Simulation summary

Compound  Symmetry  Case  Theory  Remark  Formation energy [eV]
AlNbO4  F-43m  neutral Nb vacancy, 24-atom cell, from the pure elements  AM05  doubtful: it includes the strain energy of another functional's geometry  19.55
skutterudite Fe$_4$BaSb$_{12}$  -  neutral Sb-on-Fe antisite, 34-atom cell, from the pure elements  PBEsol  -  1.63
InIrO$_4$  P2/c  neutral In-on-Ir antisite, 24-atom cell, from the pure elements  r2SCAN  -  -1.70
Al$_4$PdPt$_3$Ca$_2$  P$\bar{4}$m2  neutral missing Pt atom (5-fold site), 30-atom cell, from the pure elements  PBEsol  -  3.11